Computed values

Within MS2, SrVN2 (No. 14) is found to have a calculated minimum vertical band gap of 0.570 eV. Within PBE, the (11-20) face of ScAlO3 (No. 148) (slab thickness = 7.6 Å) is found to have a calculated minimum vertical band gap of 3.405 eV.